compound, symmetry, theory, remark, result
orthorhombic La2PdCu, "Amm2, no. 38", r2SCAN, "metallic, and in good metals electrons carry most of the heat", electronic thermal conductivity by Wiedemann Franz at 300 K 12 W/(m K); bulk over shear modulus 4.94; longitudinal sound speed 3.18 km/s; transverse sound speed 1.27 km/s; mean sound speed 1.44 km/s; Debye temperature 146 K; minimum lattice thermal conductivity 0.37 W/(m K)
orthorhombic CuZnF4, "Cmmm, no. 65", r²SCAN+U, -, theoretical band gap 2.4 eV